DFT results

compound & space group & theory & elastic Debye temperature [K] \\
\hline
orthorhombic Rb4Cd2PbSn & Amm2 & r²SCAN & 119.3 \\
tetragonal NaLiBa2Nb4O12 & I4/mmm & SevenNet-l3i5 (machine-learned potential) & 542.8 \\
orthorhombic Ti2AlO5 & Cmcm & PBEsol & 685.3 \\
monoclinic CdHg6SeTe4S2 & Cm & r²SCAN & 145.7 \\
orthorhombic Nb3As2P & Imm2 & PBEsol & 476.8 \\
zinc blende MgS & - & HSE06 & 380.0 \\
monoclinic Pt5Sn & C2/m & PBEsol & 224.6 \\
hexagonal Fe6AlGaSi4 & P6/mmm & PET-OMat-S (machine-learned potential) & 589.0 \\